We ran transition-state theory with Eckart tunneling on r²SCAN-D4//ωB97X-D3(BJ) on the gas-phase reaction between MoOCl$_{4}$ and H$_{2}$O yielding the addition product Mo(OH)$_{2}$Cl$_{4}$ (remark: not checked against measurements; may be far slower at low pressure) and found that its log10(k$_{∞}$/cm³ molecule⁻¹ s⁻¹) at 100 °C is -26.1, its log10(k$_{∞}$/cm³ molecule⁻¹ s⁻¹) at 200 °C is -23.5, its log10(k$_{∞}$/cm³ molecule⁻¹ s⁻¹) at 300 °C is -21.7 and its log10(k$_{∞}$/cm³ molecule⁻¹ s⁻¹) at 400 °C is -20.4.